| formula | space group | system | functional | remark | result |
|---|---|---|---|---|---|
| W | Im-3m | Ru migration by the vacancy mechanism, on W's site, paired with a vacancy of W | PBEsol on r2SCAN geometries | the same calculation in r2SCAN missed its lab check on differences between solutes | activation energy for diffusion including vacancy formation, thermal equilibrium vacancies 4.58 eV; diffusion activation energy at constant vacancy concentration 1.17 eV |
| freestanding HfO₂ membrane with (101) faces and 5 cation layers, derived from the polar oIII polymorph (Pca2_1) | - | bulk polarization along c, pristine surfaces | r2SCAN+rVV10 | not checked against measurements | total energy of the corresponding bulk phase relative to the bulk m-phase (P21/c) 44.8 meV per cation |
| In-doped orthorhombic Pbcn HfO₂ with 6.25% of cation sites doped and charge-compensating O vacancies on 1.56% of O sites | - | zero external stress, random alloy modelled by one Hf₃₀In₂O₆₃ SQS | DFT-PBEsol | not checked against measurements | ΔE relative to the polar Pca2_1 phase 71.4 meV per formula unit |
| gaseous hexamethyldisilazane (SiMe3(NHSiMe3)) | - | C atom (bonded to 3 H and Si; one of 6 alike), isolated, in vacuum | RPBE ΔSCF on r2SCAN+rVV10 geometries | - | C 1s core-electron binding energy (CEBE) relative to vacuum after calibration to a single measured line 289.58 eV; C 1s XPS peak shift in binding energy, referenced to C with 4 bonded H neighbours in CH₄ vapour -1.26 eV |
| amorphous In-Ga-Zn-O (In:Ga:Zn = 1:2:1) | - | Zn atom (neighbours O at 1.91, 1.93 and 1.94 Å; nearest metal Ga at 2.79 Å; 1.96 Å from the defect) at an O vacancy (charge +1; the missing O was bonded to 1 In, 2 Ga and 1 Zn; nearest metals Ga at 1.9 Å, Zn at 2.0 Å, In at 2.3 Å, Ga at 2.5 Å and Ga at 3.1 Å) | LAK on r2SCAN geometries | not checked against measurements; a learned potential made the glass; the isotropic part lacks core polarization; this form is never the stable one in HSE06 | ⁶⁷Zn isotropic hf coupling 66.2 MHz; zinc-67 principal hyperfine parameter A of smallest magnitude 56.7 MHz; intermediate-magnitude ⁶⁷Zn A-tensor principal component 57.5 MHz; largest-magnitude principal value of the ⁶⁷Zn hyperfine tensor 84.4 MHz |
| Si | - | pair made of an As substitutional and C in an interstitial position, spin-polarized, total moment 1 μB at charge state 0 and 0 μB at charge state -1 | DD-r2SCAN | it has rearranged away from the named sites; such values missed their lab check | Eem for electron capture at q = 0 (vertical, if radiative) 0.24 eV; vertical optical transition energy for electron ionization at q = -1 0.42 eV; vertical emission energy for radiative capture of a hole by the defect in charge state -1 0.73 eV; vertical photoionisation energy for hole release from charge state 0 0.91 eV |
| amorphous In-Zn oxide (In:Zn = 1:2) | - | O atom (neighbours Zn at 1.91 Å (which has 4 O), Zn at 1.93 Å (4 O), In at 2.03 Å (4 O); 2.35 Å from the defect) at interstitial H (charge 0; as H on metal; nearest metals Zn at 1.8 Å, Zn at 1.8 Å, In at 3.0 Å, In at 3.1 Å and Zn at 3.2 Å) | HSE06 on r2SCAN geometries | a learned potential made the glass; the structure isn't a minimum in HSE06; this form is never the stable one in HSE06 | ¹⁷O isotropic hyperfine coupling constant -54.0 MHz; principal ¹⁷O hyperfine coupling constant of smallest magnitude -33.4 MHz; principal ¹⁷O HFCC (middle in magnitude) -33.7 MHz; principal ¹⁷O hyperfine coupling constant of largest magnitude -95.0 MHz |
| [Sn(C₃H₂O₄)(OH)₂(H₂O)₂] (solvent: water) | - | octahedral, singlet, ligand bound by 2 carboxyl O; ligand, in any protonation state: malonate | B3LYP-D4/C-PCM with no outer waters | - | minimum Sn–O_carboxyl bond distance 2.075 Å; longest Sn–O coordination bond length to a carboxyl donor atom 2.081 Å; minimum Sn–OH bond distance 1.996 Å; longest Sn–OH bond 2.005 Å; shortest Sn–O(water) distance 2.221 Å; d_max(Sn–OH2) 2.234 Å |
| monoclinic ZrO2 | P21/c | interstitial O, charge -1, spin 1/2, about C1 symmetry, nucleus: Zr with 8 O at 2.06 to 2.37 Å, 2.36 Å from the atom with the most spin | r2SCAN on HSE06 geometries | this charge is never the stable one | CQ(⁹¹Zr) -32.8 MHz; net spin within the atom's Voronoi cell -0.005 electrons |
| metathesis reaction In(CH₃)₃ + BCl₃ → In(CH₃)₂Cl + BCl₂CH₃ in the gas phase | - | - | ωB97X-D3(BJ) | - | reaction entropy change ΔS at 298 K and a pressure of 1 bar 2.5 J/(mol K); zero-point energy correction to the reaction enthalpy 5.7 kJ mol⁻¹ |
| bare Mo(110) | - | surface Mo atom (bonded to H and 10 Mo, and to Ga of the adsorbate; 0.1 Å above the adsorbate-free surface's top heavy atom) beside intact adsorbed GaEt3, coverage 0.89 per nm² | r2SCAN+rVV10 | at best metastable, as a reacted form is lower | r(Mo-H) 2.14 Å; shortest Mo–Mo bond length 2.71 Å; longest Mo–Mo bond length 3.24 Å; bond length between surface Mo and adsorbate Ga 2.74 Å |
| NHNH on Ni(111) | - | - | RPBE//rev-vdW-DF2 | the same calculation in rev-vdW-DF2 missed its lab check | chemisorption or physisorption energy (negative if bound) -0.97 eV; reaction energy of formation from gaseous NH₃ and gaseous H₂ 2.28 eV |
| amorphous oxide of In and Zn in the atomic ratio 1:5 | - | Zn atom (bonded to 4 O; 2.90 Å from the defect) at an O vacancy holding one H (charge +1; as H on metal; the missing O was bonded to 4 Zn; nearest metals Zn at 1.8 Å, Zn at 1.8 Å, Zn at 2.4 Å, Zn at 2.9 Å and Zn at 3.1 Å) | DFT (r2SCAN) | not checked against measurements; a learned potential made the glass; without the cell's charged background, about 0.2 eV higher per unit of positive charge; with the core hole its sign may differ | initial-state Zn 1s core-level binding energy shift relative to the Zn average in the defect-free film -0.18 eV; initial-state Zn 1s core-level shift (CLS) from the same atom's binding energy in the pristine structure -0.44 eV |
| TaN | P6̄m2, #187 | randomly distributed substitutional Si on Ta sites, concentration 12% on the tantalum sublattice, 5.9 per 100 sites overall, frozen ions, orientationally averaged | PBEsol + Kubo-Greenwood | not checked against measurements; the cells have too few levels near the Fermi level for a sure extrapolation; unreliable and perhaps mostly an artifact, as the method gives even the perfect crystal a sizable resistivity; the host has few or slow carriers, so it may be off severalfold | ρ_res 620 μΩ·cm; residual resistivity per unit defect concentration 110 μΩ cm per % of sites |
| P42/nmc-phase Hf₀.₅Zr₀.₅O₂ whose cation sites are 3.12% Ca and whose O sites are 1.56% vacant, the vacancies compensating the dopant | - | polar-phase (111) in-plane lattice, ε∥ = +2%, this phase in its lowest-energy epitaxial orientation, single quasirandom Zr₁₆Hf₁₅CaO₆₃ supercell | DFT (r2SCAN) | the same calculation in r2SCAN+rVV10 missed its lab check; the tetragonal cell is distorted, and is tetragonal only on average | total energy difference with respect to the Pca2_1 ferroelectric film 15.4 meV per formula unit |
| the gas-phase dissociation SiF3(Me-amd) → SiF3 + Me-amd | - | Me-amd: N,N'-dimethylacetamidinato | r2SCAN-D4//ωB97X-D3(BJ) | not checked against measurements | bond dissociation energy at 0 K 4.41 eV |
| O vacancy close to the Si(001)/Si₄O₅N₂ interface | - | 4.7 Å into the amorphous Si4O5N2 from interface 1, total charge 0, reaction: among the atoms of Si-Si + H2, a step that breaks H-H and forms Si-H and Si-H | r2SCAN+rVV10 | one path at one site in one model; may include a change elsewhere in the stack; not checked against measurements | EIS − E(site⁰) − E(H₂, gas) 0.01 eV; energy of the final state with respect to the neutral site plus free H₂ -2.56 eV |
| gaseous GaMe(NiPr2) | - | name: (diisopropylamido)(methyl)gallium | PBE0-D3(BJ)//ωB97X-D3(BJ) | not checked against measurements | VIE 6.98 eV; adiabatic ionization energy (AIE) 5.43 eV; vertical electron affinity 0.66 eV; EA (adiabatic) 1.16 eV; vertical detachment energy (VDE) of the anion 1.47 eV |
| gas-phase reaction ZrCl4(OH2) → ZrCl4 + H2O | - | - | r2SCAN-D4//PBE0-D3(BJ) | not checked against measurements | bond dissociation enthalpy (BDE) at 298 K 60.6 kJ mol⁻¹ |
| gas-phase dissociative ionization e⁻ + n-C3F7OCH3 → n-C3F7⁺ + OCH3 + 2 e⁻ | - | parent molecule: heptafluoropropyl methyl ether | r2SCAN-D4//ωB97X-D3(BJ) | - | 0 K thermochemical threshold energy 13.10 eV |
| sublimation 1/2 Al2(NEt2)2(tBu)2H2(s) → AlC8H20N(g) | - | hypothetical molecular crystal isostructural with its gallium counterpart, space group P21/c, 2 formula units per primitive cell | r2SCAN+rVV10//rev-vdW-DF2 | the same calculation in rev-vdW-DF2 missed its lab check on differences between like compounds | sublimation energy at 0 K without ZPE 187.0 kJ mol⁻¹; heat of sublimation at 298 K (approximated as static energy − 2RT) 182.0 kJ mol⁻¹ |
| rs-GaN with 25 cation% Sc | - | zero external stress, random alloy modelled by one Ga₃₆Sc₁₂N₄₈ SQS | HSE06 on r2SCAN+rVV10 geometries | not checked against measurements | valence band offset relative to the wurtzite phase (anion-aligned) 0.55 eV; CBM offset from the wurtzite phase with alignment at the anions -0.36 eV |
| gas-phase reaction Ni(CO)3 → Ni(CO)2 + CO | - | - | a collision-limit estimate on ωB97M(2)//PBE0-D3(BJ) | not checked against measurements | upper limit of log10 k∞ (k∞ in s⁻¹) at 200 °C -0.4; upper limit of log10 k∞ (k∞ in s⁻¹) at 300 °C 2.8; upper limit of log10 k∞ (k∞ in s⁻¹) at 400 °C 5.0 |
| SOCl₂ on clean C54-TiSi₂(001) | - | coverage 0.64 per nm², reacted: split into S (on Si and Ti), O (on Si and Ti) and 2 × Cl (on Ti), 1 S-O and 2 S-Cl bonds opened | r2SCAN+rVV10 | not checked against measurements; the thin slab distorts; the surface is metastable, as it has a lower form | reactive adsorption energy E_ads vs. gas-phase adsorbate (more negative = stronger binding) -10.04 eV |